Simulation summary

Formula  Symmetry  Case  Method  Remark  Ionization energy [eV]  experiment
(010) WFr3AsSe3 surface  Pnma  -  r²SCAN  -  3.37  -
(111) SnCa2S4 surface  Pbam  -  r²SCAN+rVV10  -  5.64  -
(111) Cs4AsF3 surface  Cmcm  -  r²SCAN+rVV10  -  1.58  -
(100) ScAgCl4 surface  Cmmm  -  r²SCAN  -  6.61  -
(001) NbDyO4 surface  I4_1/a  -  r²SCAN  4f levels left out  7.57  -
(010) MgCu3LiSi2S7 surface  Cc  -  r²SCAN  -  4.32  -
(110) zinc-blende CdSe surface  F-43m  -  r²SCAN+rVV10  -  5.97  CdSe (wurtzite, P63mc): ionisation energy = 6.62 eV ((110) face, photothreshold)
(114) PdBeSe2 surface  P4_2/mmc  -  r²SCAN  -  5.88  -
(1-22) Mg3Y6O2N2Se6F2 surface  P-1  -  r²SCAN+rVV10  -  5.10  -
ThTe4  P4/nbm  (001) surface  r²SCAN  -  5.46  -
(100) Be2Zn25S26 surface  Imm2  -  r²SCAN  -  5.49  -
(001) CaC2-type BaO2 surface  -  -  r²SCAN+U+rVV10  -  4.64  -
SnTaO4  C2/c  (100) surface  r²SCAN  -  6.39  -
(10-14) MgCaS2 surface  R-3m  -  r²SCAN  -  5.29  -
(130) Cu3O4 surface  C2/m  -  r²SCAN+U+rVV10  -  7.17  -
Sc3Ta2S10  C2/m  (001) surface  r²SCAN+D4  -  6.39  -
(12-32) Al6InCu7O14 surface  R-3  -  r²SCAN  -  4.70  -
(001) InCd2Mg5TlSe8 surface  P2/m  -  r²SCAN  -  3.61  -
(010) InHgCuK2S4 surface  C2/c  -  r²SCAN  -  4.79  -
SiO2  Pm-3m  (111) surface  r²SCAN  -  8.51  SiO2 (amorphous): ionisation energy = 9.4 eV
(10-14) Sc2AuAgO4 surface  R-3m  -  r²SCAN+rVV10  -  4.84  -
(110) Tl2Si2Se5 surface  Cmcm  -  r²SCAN  -  4.66  -
(11-20) AlBe3CuO5 surface  R3m  -  PBEsol  -  4.63  -
(201) Ga2AgNaO4 surface  P2_1  -  r²SCAN  -  5.35  -
(102) Ga3BAs4 surface  I-42m  -  r²SCAN  -  5.14  -
(102) Al2MgCaLi2N4 surface  P2_1  -  r²SCAN  -  3.70  -
(100) rock-salt SrS surface  Fm-3m  -  r²SCAN+rVV10  -  4.77  -
La5Al3Ge3O18  P-1  (10-1) surface  r²SCAN  -  6.75  -
Ca3SiO  Pnma  (001) surface  r²SCAN  -  1.93  -
Cs2(N3)Br  I4/mmm  (100) surface  r²SCAN+rVV10  -  4.81  -
KNa2SbSe3  P213  (100) surface  r²SCAN+rVV10  -  4.89  -
(001) Nb2Sc2F13 surface  P-1  -  r²SCAN  -  4.66  -